Compound & Space group & System & Functional & Remark & Heat of formation [eV/atom] & lab value \\
\hline
AgIn2 & P-3m1 & - & PBEsol & - & 0.00 & - \\
NiBr$_2$ & P$\bar{3}$m1 & relaxed from C2/m & PET-OMat-S (machine-learned potential) & doubtful: it includes the strain energy of another functional's geometry & -0.52 & formation enthalpy -212 kJ/mol (CdI2 type) \\
SiCO$_4$ & C2 & - & SevenNet-l3i5 (machine-learned potential) & - & -1.89 & - \\
TiSi$_2$O$_6$ & C222 & - & PBEsol & - & -2.92 & - \\